Simulation summary

| formula | space group | functional | result |
|---|---|---|---|
| MgNi₂Sb₂Ti | No. 122 | r2SCAN with spin–orbit coupling | valence-band spin splitting 0.00 meV; linear spin-splitting coefficient for holes 0.06 eV Å; conduction band spin-splitting energy 0.00 meV; conduction-band spin-splitting constant α 0.11 eV Å |
| YAg3Te3 | R-3 | r2SCAN+rVV10 | average Bader charge of Ag 0.15 e; average Bader charge of Y 1.84 e; average Bader charge of Te -0.76 e |
| Zr6Fe16Si7 | I4/mmm | DFT (r2SCAN) | Fe–Si nearest-neighbor distance 2.38 angstrom; Zr–Fe nearest-neighbor distance 2.84 angstrom |
| GaInZn₂ | No. 63 | DFT (r2SCAN) | partial DOS of Zn 3d states at E_F per eV and Zn atom 0.011; partial DOS of In 5s states at E_F per eV and In atom 0.15; partial DOS of In 5p states at E_F per eV and In atom 0.30; partial DOS of Ga 4s states at E_F per eV and Ga atom 0.076; partial DOS of Ga 4p states at E_F per eV and Ga atom 0.44 |